Compound; Space group; System; Functional; Remark; Emission width at 0 K (hole capture at charge 0) [eV]
monoclinic hafnium(IV) oxide; P2_1/c; native Hf interstitial, total magnetic moment 1 μB for q = +1 and 0 μB for q = 0, metastable configuration at q = 0; HISS; "the host also self-traps holes; such values missed their lab check"; 0.47